compound & symmetry & case & theory & remark & theoretical strength in hydrostatic tension at the first true-stress peak [GPa] & average engineering linear strain at the stress maximum [%] \\
\hline
NbN & No. 225 & hydrostatic tensile loading & GGA-PBEsol & not checked against measurements; in r2SCAN the structure is unstable, or nearly so, even before it's strained; earlier instabilities weren't tested & 54.3 & 16 \\
InAs & No. 216 & hydrostatic tensile loading & GGA-PBEsol & not checked against measurements & 8.39 & 14 \\